DFT results

Formula, System, Theory, Remark, Net Mo growth per cycle (100 °C) [atoms/nm²]
thermal ALD cycle Mo(C6H6)(CO)3/purge/O2/purge/CH3OH/purge for Mo growth on Mo(110), "doses: 10 Pa for 2 s then 100 Pa for 10 s then 100 Pa for 10 s, with 5 s purges", a mean-field microkinetic model on r2SCAN+rVV10//rev-vdW-DF2 (worse than guessing on published processes), "this model missed its lab check; the model has no sink for the precursor's carbon, so any that stays limits growth; saturation is unsure, as dense layers rebuild the surface; no growth of Mo, with solid MoO2 favoured; that may be false, as this functional puts deposition too far uphill; the lack of growth may be false, as a ligand can't leave in the model", 0.00